DFT results

Crystal & Space group & System & Method & Remark & Result \\
\hline
gas-phase dissociation TaF5(PMe3) → TaF4(PMe3) + F & - & - & r²SCAN-D4//ωB97X-D3(BJ) & not checked against measurements & bond dissociation energy at 0 K 6.33 eV \\
electron-induced heterolytic dissociation FeF$_2$(CO)$_4$ → FeF$_2$(CO)$_3$⁻ + CO⁺ in the gas phase & - & - & r²SCAN-D4//ωB97X-D3(BJ) & not checked against measurements; a ground state's spin is unsure & thermochemical threshold energy at 0 K 11.82 eV \\
amorphous SiO2 with 4.1 OH per nm² & - & etch step (*O)3SiCl + HCl(g) → (*O)2SiCl2 + *OH (HCl breaking the Si-O back bond), at the Si that starts bonded to O at 1.61, O at 1.62, O at 1.64 and Cl at 2.04 Å, whose 1.64 Å bond breaks, 1.45 nm² cell & transition-state theory on HSE06-D3(BJ)//r²SCAN+rVV10 with a CCSD(T) cluster correction & r2SCAN+rVV10 missed its lab check on barriers; one patch of a glass that a learned potential made; one site of one small amorphous model; the reference surface relaxed to a lower form; the surface is metastable, as it has a lower form & log10 of the rate of crossing the barrier in s⁻¹ (from the gas at 1 Torr, per free site, 25 °C) -17.6; log10 of the rate of crossing the barrier in s⁻¹ (from the gas at 1 Torr, per free site, 250 °C) -9.2; log10 of the rate of crossing the barrier in s⁻¹ (from the gas at 1 Torr, per free site, 600 °C) -4.6; log10 of the rate constant of crossing the barrier in s⁻¹ (from the adsorbed state, 25 °C) -14.7; log10 of the rate constant of crossing the barrier in s⁻¹ (from the adsorbed state, 250 °C) -3.4; log10 of the rate constant of crossing the barrier in s⁻¹ (from the adsorbed state, 600 °C) 2.6 \\
zinc-blende Si$_{0.5}$Ge$_{0.5}$ & F$\bar{4}$3m & silicon-site selenium ($\mathrm{Se_{Si}}$), an ordered alloy, net spin 1 μB at charge +1 and 0 μB at charge 0 & r²SCAN & such values missed their lab check & emission width at 0 K (electron capture at charge +1) 0.06 eV; emission width at 0 K (hole capture at charge 0) 0.06 eV \\
tmeda adsorbed on Co/Si-terminated CoSi(100) & - & tmeda: tetramethylethylenediamine & r²SCAN+rVV10//rev-vdW-DF2 & the same calculation in rev-vdW-DF2 missed its lab check on binding energies; the slab's lower magnetic state isn't used & harmonic free energy of adsorption at 10 Pa (200 °C) -0.69 eV; harmonic free energy of adsorption at 10 Pa (300 °C) -0.38 eV; harmonic free energy of adsorption at 10 Pa (400 °C) -0.07 eV \\
amorphous indium gallium zinc oxide with an atomic ratio of In:Ga:Zn = 10:1:1 & - & O atom (bonded to 4 In; 3.05 Å from the defect) at an O vacancy (charge +2; the missing O was bonded to 3 In; nearest metals In at 2.3 Å, In at 2.3 Å, In at 2.5 Å, In at 3.1 Å and In at 3.2 Å) & r²SCAN & not checked against measurements; a learned potential made the glass; without the cell's charged background, about 0.2 eV higher per unit of positive charge; with the core hole its sign may differ & initial-state O 1s binding-energy shift (relative to its element's mean in the defect-free film) 0.11 eV; initial-state O 1s binding-energy shift (relative to the same atom without the defect) -0.03 eV \\
2,4-dimethyl-1,3-pentadiene adsorbed on hydroxylated α-Al2O3(0001), with 15.3 bridging OH per nm² & - & coverage 0.73 per nm², intact & RPBE-D3//r²SCAN+rVV10 & not checked against measurements & adsorption energy (negative if bound) -0.81 eV \\
polar o-HfO$_2$ co-doped on the cation sublattice with La (3.12%) and Ta (3.12%) & - & stress-free, one quasi-random Hf30LaTaO64 cell & HSE & not checked against measurements & lattice constant a 5.261 Å; lattice constant b 5.052 Å; lattice constant c 5.079 Å \\